| Crystal | Symmetry | Method | Formation energy per atom [eV per atom] |
|---|---|---|---|
| Mo4Rh8Co3Ir | Cm | MACE-MPA-0 (machine-learned potential) | -0.2 |